Calculated properties

Q: What does RPBE give for Zn substituting for Al at the (101)[010] symmetric tilt grain boundary in θ-CuAl2 (1.08 solute atoms per nm²) (remark: not checked against measurements; a lower structure of the clean boundary exists)?
A: The E_seg (best site, relative to the matching site in bulk CuAl2, negative if bound) is -0.18 eV.